Simulation summary

| Compound | Symmetry | Case | Method | Result |
|---|---|---|---|---|
| HfTiN2 | I41/amd | - | LDA | N(E) within ~0.2 eV of EF 0.365 states/eV per atom |
| Pt6Ge3Si | C2/m | neutral Pt-on-Ge antisite (8-fold site), 30-atom cell | r²SCAN | average outward breathing displacement of the defect's nearest neighbours 0.065 Å; maximum displacement of a host atom from its unrelaxed position 0.095 Å |